- Y7ScO12 (space group Pm): LAK (remark: doubtful: it includes the strain energy of another functional's geometry) excess enthalpy over a mechanical mixture of Pnma Sc2O3 and Pnma Y2O3 24.19 meV/atom